| formula | space group | functional | Fe local moment [μB] | Ni local moment [μB] | Pt local moment [μB] |
|---|---|---|---|---|---|
| FeNi₂Pt | I4/mmm | r²SCAN | 3.26 | 0.84 | 0.38 |